Simulation summary

trigonal CdZrTeO₆ (No. 149)
functional: HSE06
calculated smallest direct gap: 3.98 eV

tetragonal La₁₀Se₁₉ (No. 86)
functional: HSE06
calculated smallest direct gap: 1.17 eV
calculated SOC-corrected band gap: 1.04 eV